- SnSi$_{2}$(110) surface (I4$_{1}$/amd), 3.5 Å slab: PET-OMAD-S (machine-learned potential) surface energy σ 1.0 J/m²
- ordered InTe$_{0.5}$S$_{0.5}$, isolated sheet: DFT (PBE) calculated bandgap energy 1.7 eV